First-principles data

* zirconium monosilicide (ZrSi), (010)-cut slab, thickness ~8 Å, Sn replacing the outermost Si atoms: DFT-PBE average nearest-neighbor distance 2.679 Å, height difference Δz between the highest and lowest atoms 6.978 Å, nearest-neighbour distance from a substitution site to the rest of the slab 2.896 Å
* ZnMgO$_2$ (C2/m), (0 1 0) surface, t$_{film}$ = 7.5 Å: DFT-r2SCAN average nearest-neighbor distance 2.033 Å, height difference between the highest and lowest nuclei in the film 5.967 Å, min. internuclear distance 1.968 Å
* yttrium chromite (YCrO$_3$) (Pnma), (1 0 0) surface, t$_{film}$ = 8.3 Å: DFT-PBEsol (remark: not the ground state) average nearest-neighbor distance 1.976 Å, height difference between the highest and lowest nuclei in the film 7.297 Å, min. internuclear distance 1.860 Å
* Pd3P2S8 (P-3m1), sheet, 1 layer: PBE+D3(BJ) average nearest-neighbor distance 2.117 Å, height difference Δz between the highest and lowest atoms 8.778 Å, a 6.769 Å